DFT results

formula, symmetry, functional, remark, enthalpy of formation [eV per atom]
ordered CdS0.8Se0.2, #160, DFT-LDA, doubtful: it includes the strain energy of another functional's geometry, -0.65
CuTa2P3F3, #8, r2SCAN meta-GGA, doubtful: it includes the strain energy of another functional's geometry, -1.19
ordered Ta0.5Nb0.5C, #227, r2SCAN meta-GGA, doubtful: it includes the strain energy of another functional's geometry, -0.71
Ca6PAsCl6, #123, PET-OMAD-S (machine-learned potential), -, -2.06
Cu3ZnS4, #156, MACE-MPA-0 (machine-learned potential), -, -0.32
CdGeSeTe, #160, r2SCAN meta-GGA, doubtful: it includes the strain energy of another functional's geometry, -0.28
CrTiN2, P4/mmm, SevenNet-l3i5 (machine-learned potential), -, -1.09
Co2PdSi6, Immm, r2SCAN meta-GGA, doubtful: it includes the strain energy of another functional's geometry, -0.34